| Compound | System | Functional | Bader atomic charge of the Cu atom taking part in the reaction, at the transition state [e] | Bader atomic charge of the N atom taking part in the reaction, at the transition state [e] | Bader atomic charge of the Hf atom taking part in the reaction, at the transition state [e] | Bader atomic charge of the Cl atom taking part in the reaction, at the transition state [e] |
|---|---|---|---|---|---|---|
| clean (111) facet of Cu | reaction [C7H8N]* + HfCl4 → Cl* + [C7H8N]HfCl3 at a full inhibitor layer of p-toluidine (bound by toluidine → C7H8N* + ½ H2; 4.0 per nm²), 1.48 nm² cell | r2SCAN+rVV10 | 0.19 | -1.22 | 2.38 | -0.64 |